DFT results

Cd6S2Se3Te [P3m1] by PET-OMat-S (machine-learned potential) -> atomic volume 29.6 A^3/atom